Simulation summary

1. Si(001)-(2×1):H surface, apart from the reacting sites, reaction H2O(g) → OH* + H* (dissociative adsorption) at the two atoms of one dimer (bare Si and bare Si), lateral cell area of 2.36 nm²: transition-state theory on rev-vdW-DF2//r2SCAN+rVV10 (remark: r2SCAN+rVV10 missed its lab check on barriers) log10 of the reaction rate per free site in s⁻¹ from the gas at 1 Torr and 800 °C 4.6, log10 of the reaction rate per free site in s⁻¹ from the gas at 1 Torr and 1000 °C 4.3, log10[k(400 °C)/s⁻¹], starting from the adsorbed state 11.8, log10[k(600 °C)/s⁻¹], starting from the adsorbed state 12.0, log10[k(800 °C)/s⁻¹], starting from the adsorbed state 12.1, log10[k(1000 °C)/s⁻¹], starting from the adsorbed state 12.1
2. α-quartz SiO2(0001) with 9.7 geminal silanols per nm², etch step (*O)2SiF(OH) + HF(g) → (*O)SiF2(OH) + *OH (HF breaking the Si-O back bond), 1.44 nm² cell: transition-state theory on RPBE//r2SCAN+rVV10 (remark: r2SCAN+rVV10 missed its lab check on barriers) log10 of the reaction rate per free site (s⁻¹) from the gas at 1 Torr and 25 °C -22.8, log10 of the reaction rate per free site (s⁻¹) from the gas at 1 Torr and 250 °C -12.0, log10 of the reaction rate per free site (s⁻¹) from the gas at 1 Torr and 600 °C -6.1, log10 of the kinetic constant in s⁻¹ for the adsorbed molecule passing over the barrier at 25 °C -16.1, log10 of the kinetic constant in s⁻¹ for the adsorbed molecule passing over the barrier at 250 °C -3.8